Calculated properties

an isolated slab with 6 metal-atom layers built from bulk P42/nmc Hf0.5Zr0.5O2 in the (001) orientation (hkl relative to a 3.6 Å × 3.6 Å × 5.2 Å cell, alternating Hf and Zr cation planes, each surface covered with 2 H2O per 26 Å² cell) was studied in r²SCAN on r²SCAN+rVV10 geometries (remark: the same calculation in r2SCAN+rVV10 missed its lab check; it may have no barrier to the lower form; only metastable), where its E_surf (mean of both faces, relative to the crystal and free H2O at 0 K) equals -0.18 J/m2 and its energy of adsorption on the initially bare film, per H2O (negative when energetically favoured) equals -1.286 eV.
a free-standing (110) film of 4 cation layers cut from non-polar orthorhombic (Pbcn) ZrO2 (indexed on a 5.0 × 5.6 × 5.2 Å cell, with 2 H2O taken up on each face per 39 Å² cell) was studied in r²SCAN+rVV10 (remark: this method missed its lab check; the Pbcn crystal isn't quite a minimum; it may have no barrier to the lower form; only metastable), where its E_surf (mean of both faces, relative to the crystal and free H2O at 0 K) equals 0.05 J/m2 and its energy of adsorption on the initially bare film, per H2O (negative when energetically favoured) equals -1.961 eV.
Within PBEsol on r²SCAN+rVV10 geometries, a free-standing (001) film of 8 cation layers cut from antipolar orthorhombic (Pbca) HfO2 (indexed on a 10.0 × 5.2 × 5.0 Å cell, bare) (remark: not checked against measurements) is found to have an E_surf (mean of both faces) of 1.77 J/m2, an E − E(bulk monoclinic P21/c) of 401.4 meV per cation, an energy of the uncleaved crystal above the bulk monoclinic phase (space group P21/c) of 42.3 meV per cation and an absolute vacuum-level difference between the two surfaces of 0.00 eV.
Within r²SCAN on r²SCAN+rVV10 geometries, an unsupported ultrathin film of rutile-phase TiO2 (P42/mnm) consisting of 4 cation planes parallel to (110) (2×1 in-plane cell, uptake of 5 H2O per face per 38 Å²) (remark: the same calculation in r2SCAN+rVV10 missed its lab check) is found to have an E_surf (mean of both faces, relative to the crystal and free H2O at 0 K) of -0.91 J/m2 and an energy of adsorption on the initially bare film, per H2O (negative when energetically favoured) of -0.718 eV.